First-principles data

Crystal & Space group & System & Functional & Remark & Result \\
\hline
marcasite ruthenium diphosphide & - & external pressure of 4 GPa & GGA-PBEsol & - & calculated smallest direct gap 0.978 eV \\
MoTiSe$_4$ & P-6m2 & external pressure of 6 GPa & LDA+SOC & - & density of states at the Fermi level 0.294 states/eV per atom \\
Mo$_2$W$_5$N$_7$ & P-6m2 & - & r2SCAN meta-GGA & - & lattice constant a 2.862 Å; lattice constant c 20.21 Å; density 14.01 g/cm³; mean distance to the nearest neighbour 2.171 Å; shortest distance from Mo to its first shell of neighbours 2.239 Å; longest distance from Mo to its first shell of neighbours 2.249 Å \\
Mg2Pb & Fm-3m & - & PET-OMAD-S (machine-learned potential) & without LO-TO splitting & top optical phonon 199 cm-1 \\
AlInGaScO$_6$ & Cm & -0.8% uniaxial strain parallel to [010] & GGA-PBEsol & - & volume 11.8 Å³/atom \\
HfPt2SSe5 & - & sheet, +2% uniaxial strain along a shortest lattice vector, other dimensions held & GGA-PBE & - & energy relative to the unstrained cell 3.331 meV/atom; uniaxial stress, positive in tension 1.476 N/m \\
ZnAgMn$_6$N$_2$ & P4/mmm & uniaxial [110] strain of +3%, laterally clamped & DFT-LDA & - & density of states within about 0.2 eV of the Fermi level 0.988 states/eV per atom; spin polarisation near the Fermi level -16.84 %; largest spin moment on one atom 2.736 μB; energy relative to the unstrained cell 11.32 meV/atom; uniaxial stress, positive in tension 11.22 GPa \\
CdHgSSe & R3m & -0.5% uniaxial strain along [0001] & GGA-PBE & - & calculated band gap 0.00 eV \\